DFT results

We ran r2SCAN+U on LiCr(CO3)(SO4) (space group P21) and found that its electron DOS effective mass is 7.0 mₑ, its electron effective density of states (Nc) at 300 K is 4.7e+20 per cm³, its E(next same-spin CB) − E(lowest CB) is 0.48 eV, its effective mass (holes) is 11 mₑ, its valence-band density-of-states effective mass is 11 mₑ and its N_V (300 K) is 9.2e+20 per cm³.
When C16H12N2 (space group P21/c) is calculated with r2SCAN+rVV10, the electron DOS effective mass is 4.3 mₑ, the electron effective density of states (Nc) at 300 K is 2.3e+20 per cm³, the energy separation between the two lowest conduction bands is 0.00 eV, the effective mass (holes) is 8.3 mₑ, the valence-band density-of-states effective mass is 11 mₑ and the N_V (300 K) is 8.7e+20 per cm³.